Simulation summary

Q: What does r²SCAN give for a monoclinic InAl$_{3}$P$_{2}$As$_{2}$(010) slab in Cm (4.0 Å thick film)?
A: The specific surface energy is 0.68 J/m^2.

Q: What does HSE03 give for the (100) surface of CsK2AsO4 in I-42m (15.9 Å film) (remark: doubtful: it includes the strain energy of another functional's geometry)?
A: The specific surface energy is 0.32 J/m^2.